Calculated properties

Formula	Space group	System	Method	Result
Al1 Cu4 Sc5	-	(101)-cut slab, ~13 Å thick ({510} of the parent cubic lattice), outermost Cu replaced by Pd	HSE06 hybrid DFT	density of states within about 0.2 eV of the Fermi level 0.449 states/eV per atom; spin polarisation near the Fermi level 5.99 %; largest spin moment on one atom 0.293 μB
Co3 Ga2 Mn1	P4/mmm	-	PET-OMat-S (machine-learned potential)	volume 11.8 Å³ per atom